Simulation summary

[hybrid DFT (HSE06)] AgCuCdGeSe₄ (I4̄, #82), substitutional thallium impurity at the cadmium site (TlCd), 1 in every 4 substituted: computed E_LUMO − E_HOMO = 0.000 eV
[HSE06+D3(BJ)] AuSe₆Br₂ (P1̄, #2), neutral antisite selenium on the bromine sublattice (SeBr), 27-atom cell, chemical potentials of the pure elements (remark: doubtful: it includes the strain energy of another functional's geometry): E_form = 0.75 eV